Simulation summary

monoclinic RbTlFe2I8 in C2/m, #12 by r2SCAN+U+rVV10 => hole effective mass along b 2.1 m₀, mh* (9° from a*) 2.7 m₀, hole effective mass mh* at 9° from [001] 7.0 m₀
monoclinic C16H14Cl2O3 in P21, #4 by r2SCAN+rVV10 => mh* (7° from a*) 2.1 m₀, hole effective mass mh* at 7° from [001] 3.9 m₀
monoclinic Ba3RhO6 in C2/m, #12 by r2SCAN meta-GGA => mh* (5° from a*) 2.3 m₀, hole effective mass mh* at 5° from [001] 2.7 m₀, hole effective mass along b 3.6 m₀
CaNiSnO(PO4)2 in Pnma by r2SCAN+U => hole effective mass along b 3.3 m₀, mh* along a 17 m₀
rhombohedral Ca2CuO2I in R-3m, #166 by r2SCAN meta-GGA => hole effective mass in the ab plane 1.8 m₀, hole eff. mass (c direction) 3.2 m₀
orthorhombic Cs2LiAsO4 in Cmc21, #36 by r2SCAN meta-GGA => mh* along a 3.3 m₀, hole eff. mass (c direction) 13 m₀
NaScTe2 in R-3m by r2SCAN+rVV10 => hole effective mass in the ab plane 0.29 m₀, hole eff. mass (c direction) 3.1 m₀
Bi5Nb2O12 in C2/m by r2SCAN meta-GGA => hole eff. mass (c direction) 1.1 m₀, hole effective mass along b 6.3 m₀